DFT results

RPBE//r2SCAN+rVV10 gives the reaction InMe3 → InMe2* + Me* (dissociative adsorption) on W(110) surface, no adsorbates or surface termination groups (1.13 nm² cell) (remark: not checked against measurements; other bonds change too) a reaction energy (from the separated reactants to the product) of -2.20 eV.

HSE06 (partly with r2SCAN force constants) + T-matrix and Boltzmann transport predicts that a Fe_Si center in 4H-SiC (4H polytype, hexagonal (h) Si site, charge +2, 2 unpaired electrons, no free-carrier scattering, averaged over directions) (remark: the same calculation in r2SCAN missed its lab check on dopants that give free carriers; the defect's scattering is probably a little low; leaves out scattering by the defect's spin or reorientation; from a small supercell, whose images affect the defect strongly) has a lattice thermal conductivity at 300 K (1e17 defects/cm³) of 470 W/(m K), a lattice thermal conductivity at 300 K (1e18 defects/cm³) of 460 W/(m K), a lattice thermal conductivity at 300 K (1e19 defects/cm³) of 392 W/(m K), a lattice thermal conductivity at 300 K (1e20 defects/cm³) of 227 W/(m K) and a lattice thermal conductivity at 300 K (1e21 defects/cm³) of 96.4 W/(m K).

r2SCAN-D4/SMD//B3LYP-D4 with no outer waters gives the aqueous conversion of [Bi(C5H7O2)(OH)(H2O)2]⁺ (roughly square pyramidal, singlet, ligand bound by 2 carbonyl O) to [Bi(C5H7O2)(OH)(H2O)]⁺ (seesaw, singlet, ligand bound by 2 carbonyl O) (balanced by liquid water; ligand, in any protonation state: acetylacetonate) (remark: not checked against measurements) a standard Gibbs energy change at 25 °C of 0.3 kJ/mol.

ωB97M-V//ωB97X-D3(BJ) gives gaseous Co(Si(OH)3)Cp (remark: a ground state's spin is unsure) an energy of the doublet relative to the quartet of 28.3 kJ/mol.